Calculations on the aqueous cleavage of the Si-H bond of SiH(NH2)2-H (a cluster model of hydrogen-rich nitride or polysilazane) by HF (3 additional explicit water molecules, 1 M etchant, associative mechanism) with ωB97M-V/SMD//B3LYP-D4 (remark: this method missed its lab check; probably overstates the barrier, as another protonated group would leave first) yield a gas-phase electronic part of the Gibbs energy barrier at 25 °C of 125.9 kJ/mol, a continuum solvation part of the Gibbs energy barrier at 25 °C of -28.5 kJ/mol, a zero-point part of the Gibbs energy barrier at 25 °C of -15.2 kJ/mol, a thermal enthalpy part of the Gibbs energy barrier at 25 °C of -0.7 kJ/mol and an entropic (-TΔS) part of the Gibbs energy barrier at 25 °C of 1.7 kJ/mol. With ωB97M-V/SMD//B3LYP-D4, we obtain for the aqueous cleavage of the Si-N bond of Si(OH)F2-NHSiH3 (a cluster model of silicon nitride) by HF with HCl (3 further explicit waters, etchant at 1 mol/L, its parts already together, associative path) (remark: this method missed its lab check; ωB97M-V's Si-N barriers are far below those from measured etch rates) a gas-phase electronic part of the Gibbs energy barrier at 25 °C of -43.3 kJ/mol, a continuum solvation part of the Gibbs energy barrier at 25 °C of 18.5 kJ/mol, a zero-point part of the Gibbs energy barrier at 25 °C of 11.2 kJ/mol, a thermal enthalpy part of the Gibbs energy barrier at 25 °C of 1.5 kJ/mol and an entropic (-TΔS) part of the Gibbs energy barrier at 25 °C of 51.8 kJ/mol. With ωB97M-V/SMD//B3LYP-D4, we obtain for oxidation of the Ge-H bond of GeH2(GeH3)-H (Ge cluster model) by H2O2(aq) with HCl(aq) (microsolvated by 3 additional waters, 1 M etchant with its components preassociated, oxidation in a single step) (remark: this method missed its lab check; B3LYP-D4 and ωB97M-V disagree, so the saddle may be misplaced; probably too high, as this functional overestimates saddles with a long O-O bond; ωB97M-V's barriers for Ge and SiGe are far above those from measured etch rates) a gas-phase electronic part of the Gibbs energy barrier at 25 °C of 78.3 kJ/mol, a continuum solvation part of the Gibbs energy barrier at 25 °C of 11.7 kJ/mol, a zero-point part of the Gibbs energy barrier at 25 °C of -6.4 kJ/mol, a thermal enthalpy part of the Gibbs energy barrier at 25 °C of 2.9 kJ/mol and an entropic (-TΔS) part of the Gibbs energy barrier at 25 °C of 42.7 kJ/mol. With ωB97M-V/SMD//B3LYP-D4, we obtain for the cleavage of the Sn–O bond in the tin-oxo resist model cluster Sn(OH)3-OSn(OH)2CH3 by aqueous H3PO4 (3 additional explicit H₂O, etchant at 1 mol L⁻¹, path starting with binding of the new group at the metal center) (remark: this method missed its lab check; rough, as its top isn't a saddle; the metal has fewer neighbors than in many solids, so may react far more easily than its film; the metal may hold too few waters; ωB97M-V's barriers on metals are below measured ones; forms with a further bridge, which can be much lower, were left out) a gas-phase electronic part of the Gibbs energy barrier at 25 °C of 3.3 kJ/mol, a zero-point part of the Gibbs energy barrier at 25 °C of 1.2 kJ/mol, a thermal enthalpy part of the Gibbs energy barrier at 25 °C of -3.1 kJ/mol and an entropic (-TΔS) part of the Gibbs energy barrier at 25 °C of 4.4 kJ/mol. Calculations on the aqueous cleavage of the Si-C bond of Si(OSiH3)2(OH)-CH3 (a cluster model of a low-k organosilicate) by OH⁻ with N(CH3)4⁺ (3 further explicit waters, etchant at 1 mol/L, its parts already together, associative path) with ωB97M-V/SMD//B3LYP-D4 (remark: this method missed its lab check; B3LYP-D4 and ωB97M-V disagree, so the saddle may be misplaced) yield a gas-phase electronic part of the Gibbs energy barrier at 25 °C of 107.7 kJ/mol, a continuum solvation part of the Gibbs energy barrier at 25 °C of 31.6 kJ/mol, a zero-point part of the Gibbs energy barrier at 25 °C of -5.8 kJ/mol, a thermal enthalpy part of the Gibbs energy barrier at 25 °C of -3.5 kJ/mol and an entropic (-TΔS) part of the Gibbs energy barrier at 25 °C of 9.1 kJ/mol. With ωB97M-V/SMD//B3LYP-D4, we obtain for the aqueous cleavage of the In-O bond of InF2(H2O)-OIn(OH)2(H2O) (a cluster model of In2O3) by H2O2 (keeping its O-O bond) (3 further explicit waters, etchant at 1 mol/L, a path on which the metal first binds the new group) (remark: this method missed its lab check; a structure keeps a stray imaginary mode; the metal has fewer neighbors than in many solids, so may react far more easily than its film; the metal may hold too few waters; ωB97M-V's barriers on metals are below measured ones; forms with a further bridge, which can be much lower, were left out) a gas-phase electronic part of the Gibbs energy barrier at 25 °C of 134.5 kJ/mol, a continuum solvation part of the Gibbs energy barrier at 25 °C of -72.2 kJ/mol, a zero-point part of the Gibbs energy barrier at 25 °C of -11.2 kJ/mol, a thermal enthalpy part of the Gibbs energy barrier at 25 °C of 3.1 kJ/mol and an entropic (-TΔS) part of the Gibbs energy barrier at 25 °C of -8.1 kJ/mol. With ωB97M-V/SMD//B3LYP-D4, we obtain for Si-O cleavage by aqueous HO2⁻ (O-O bond preserved) in a Si(OH)F2-OSi(OH)3 cluster representing SiO2 (3 additional explicit water molecules, 1 M etchant, associative mechanism) (remark: this method missed its lab check) a gas-phase electronic part of the Gibbs energy barrier at 25 °C of 166.4 kJ/mol, a continuum solvation part of the Gibbs energy barrier at 25 °C of -83.4 kJ/mol, a zero-point part of the Gibbs energy barrier at 25 °C of -12.0 kJ/mol, a thermal enthalpy part of the Gibbs energy barrier at 25 °C of -5.9 kJ/mol and an entropic (-TΔS) part of the Gibbs energy barrier at 25 °C of 13.7 kJ/mol. With ωB97M-V/SMD//B3LYP-D4, we obtain for aqueous Si–N bond cleavage in Si(NHSiH3)F2-NHSiH3 (Si3N4 cluster model) by H2O with the assistance of NH3 (3 additional explicit water molecules, 1 M etchant, associative mechanism) (remark: this method missed its lab check; ωB97M-V's Si-N barriers are far below those from measured etch rates) a gas-phase electronic part of the Gibbs energy barrier at 25 °C of -57.8 kJ/mol, a continuum solvation part of the Gibbs energy barrier at 25 °C of 32.9 kJ/mol, a zero-point part of the Gibbs energy barrier at 25 °C of 7.3 kJ/mol, a thermal enthalpy part of the Gibbs energy barrier at 25 °C of 0.4 kJ/mol and an entropic (-TΔS) part of the Gibbs energy barrier at 25 °C of 54.5 kJ/mol. With ωB97M-V/SMD//B3LYP-D4, we obtain for the combined attack of HF and H3O⁺ on a Ti(OH)2F-OTi(OH)3 cluster representing TiO2 with Ti–O bond rupture in aqueous medium (3 additional explicit water molecules, 1 M preassociated etchant, incoming ligand binds to the metal first) (remark: this method missed its lab check; the metal has fewer neighbors than in many solids, so may react far more easily than its film; the metal may hold too few waters; ωB97M-V's barriers on metals are below measured ones; forms with a further bridge, which can be much lower, were left out) a gas-phase electronic part of the Gibbs energy barrier at 25 °C of 95.9 kJ/mol, a continuum solvation part of the Gibbs energy barrier at 25 °C of -53.5 kJ/mol, a zero-point part of the Gibbs energy barrier at 25 °C of 8.8 kJ/mol, a thermal enthalpy part of the Gibbs energy barrier at 25 °C of -3.7 kJ/mol and an entropic (-TΔS) part of the Gibbs energy barrier at 25 °C of 6.6 kJ/mol. Calculations on the Si-Si oxidation step for Si in NH3/H2O2/H2O solution (cluster model: SiH(SiH3)F-SiH3) (stepwise oxidation by 1 molar preassociated etchant with 3 added explicit waters) with ωB97M-V/SMD//B3LYP-D4 (remark: this method missed its lab check) yield a gas-phase electronic part of the Gibbs energy barrier at 25 °C of 36.0 kJ/mol, a continuum solvation part of the Gibbs energy barrier at 25 °C of -59.5 kJ/mol, a zero-point part of the Gibbs energy barrier at 25 °C of 5.9 kJ/mol, a thermal enthalpy part of the Gibbs energy barrier at 25 °C of 1.2 kJ/mol and an entropic (-TΔS) part of the Gibbs energy barrier at 25 °C of 52.2 kJ/mol.